Calculated properties

compound; space group; case; functional; remark; energy of substitution [eV]
rhombohedral Sr2TlSbO6; #148; Pb at the Tl position (PbTl), 1 in 4; PET-OMAD-S (machine-learned potential); -; -0.40
orthorhombic Ba2Au4AgSi3; #21; Zn at the Si position (ZnSi) (5-fold site), 1 in 9; r2SCAN; -; -0.29
orthorhombic Ti2In; #63; Mg at the In position (MgIn), 1 in 12; optPBE-vdW; doubtful: it includes the strain energy of another functional's geometry; 0.83
trigonal VSnS2Se2; #164; Cr at the vanadium position (Cr_{V}), 1 in 4; LDA; -; 0.96
NaLaOsH6; F-43m; Mg substituting for Na, 1 in 8; HSE06; -; 1.62
orthorhombic V3GaC; #63; Si at the C position (Si_{C}), 1 in 6; optPBE-vdW; doubtful: it includes the strain energy of another functional's geometry; 3.39
monoclinic H2MnP2O7; #15; Ge at the P position (GeP), 1 in 8; HSE06; doubtful: it includes the strain energy of another functional's geometry; 3.42
Sr3BiO6; R-3; Sb substituting for Bi (site 2 of 2), 1 in 4; SG4; doubtful: it includes the strain energy of another functional's geometry; -2.42
triclinic SnSiTe3; #2; Sb at the Te position (SbTe) (site 2 of 3), 1 in 18; PBEsol; doubtful; 0.87
hexagonal CaRh3Ga2; #191; Pb at the Ga position (PbGa), 1 in 12; PET-MAD-S 1.6 (machine-learned potential); -; 1.67
orthorhombic Fr5AuBr4; #69; Se at the Br position (SeBr) (site 2 of 2), 1 in 12; PBEsol; doubtful: it relaxed to a cell whose proportions differ from the given one's by over 8%; 3.01
cubic Cu3AsS4; #215; In at the Cu position (InCu), 1 in 12; SevenNet-l3i5 (machine-learned potential); -; -0.69
monoclinic La5Sn2O12; #12; Al at the Sn position (AlSn), 1 in 4; PET-MAD-S 1.6 (machine-learned potential); -; -0.84
orthorhombic Ca2BN2F; #62; Ni at the B position (NiB), 1 in 8; TM; doubtful: it includes the strain energy of another functional's geometry; 5.02
B2 CoSi; -; W at the Co position (WCo), 1 in 16; r²SCAN+rVV10; -; 1.27
monoclinic Ag2SeO3; #14; Sb at the Se position (SbSe), 1 in 8; r²SCAN+rVV10; doubtful: it includes the strain energy of another functional's geometry; -0.16